Within PBEsol ΔSCF on r2SCAN+rVV10 geometries, a C atom (in CH3N; bonded to 3 H and N) of the adsorbed product of the step NMe2* → NMe* + CH3* (earlier: NMe2 is adsorbed alone) on adsorbate-free W(110) (at a coverage of 0.88/nm²) (remark: not checked against measurements; the product may have lower forms) is found to have a core-level C 1s binding-energy shift (relative to C bonded to 3 H and N in gaseous HNMe2, after adding the adsorbate-free surface's work function) of -1.30 eV.